Calculated properties

Crystal	System	Theory	Remark	Core-level Co 2p3/2 binding-energy shift (relative to the substrate's own line) [eV]	Initial-state part of the Co 2p3/2 shift (relative to the substrate's own line) [eV]	Final-state (screening) part of the Co 2p3/2 shift (relative to the substrate's own line) [eV]
bare (0001)-oriented cobalt surface	surface Co atom (bonded to 9 Co, and to W of the adsorbate; 0.1 Å below the adsorbate-free surface's top heavy atom) beside the adsorbed product of the step WCl5 → WCl4* + Cl*, θ = 1.19 nm⁻²	r2SCAN ΔSCF on r2SCAN+rVV10 geometries	its lab check passed, but had no case like this; the program warned about the relaxation's electronic state; the product may have lower forms; about the mean of a spin-split line	0.26	0.15	0.11
clean CoSi2(111) with the surface stacking sequence Si/Co/Si	surface Co atom (bonded to 7 Si, and to Br of the adsorbate; 0.5 Å below the adsorbate-free surface's top heavy atom; one of 2 alike) beside reacted SiBr4 (split into Br2Si (on Co and Si) and 2 × Br (on Co and Si)), θ = 0.91 nm⁻²	r2SCAN ΔSCF on r2SCAN+rVV10 geometries	its lab check passed, but had no case like this; other products may be lower	-0.25	-0.12	-0.13